First-principles data

SnMoSSe3 (Pm) was studied in r²SCAN+rVV10, where its cell volume per atom equals 23.6 Å3/atom.